| compound | symmetry | case | theory | remark | result |
|---|---|---|---|---|---|
| YCo2P2 | I4/mmm, No. 139 | - | r²SCAN | - | K0 154 GPa |
| Mo5Ag2 | C2/m, No. 12 | - | HISS | - | DOS within ~0.2 eV of EF 0.452 states/eV per atom |
| Pt5SnSb | P4/mmm, No. 123 | - | r²SCAN | - | V/N 18 Å³ per atom |
| GeSi13 | Cm, No. 8 | under 1.5 GPa | GGA-PBEsol | doubtful | electron band mass 0.26 m_e |
| Ti3Co2PdSi3 | Amm2, No. 38 | - | MS2 | doubtful: it includes the strain energy of another functional's geometry | formation enthalpy -0.7 eV atom⁻¹ |
| Mn3NiSi4 | R3, No. 146 | - | GGA-PBEsol | - | crystallographic density Dx 6.299 g/cc; average nearest-neighbour interatomic distance 2.274 Å; cell parameter a 6.291 Å; c lattice constant 7.748 Å; Mn-site bond length averaged over the 13 nearest neighbours 2.549 Å |
| Zr2Ta5 | I4/mmm, No. 139 | - | GGA-PBEsol | - | DOS within ~0.2 eV of EF 1.371 states/eV per atom |
| TaCo2 | Fd-3m, No. 227 | at the lattice parameters of PuCo2 | PBEsol+SOC | - | net spin moment 0.3 Bohr magnetons per atom |
| BiSb5S2Te7 | Cm, No. 8 | - | LDA | doubtful: the gap is so narrow that the bands may be inverted | electron band mass 0.26 m_e |
| Hf2Zr2Al3 | P6/mmm | - | r²SCAN | - | cell parameter a 5.378 Å; c lattice constant 5.419 Å; crystallographic density Dx 7.590 g/cc; average nearest-neighbour interatomic distance 2.789 Å; shortest Al–neighbor distance in the first coordination shell 2.689 Å; distance from Al to its farthest first-shell neighbor 3.123 Å |
| WNb3Se8 | P-6m2, No. 187 | - | r²SCAN+D3(BJ) | - | V/N 22 Å³ per atom |
| CuInSnO4 | Imma, No. 74 | - | r²SCAN | - | formation enthalpy -1.4 eV atom⁻¹ |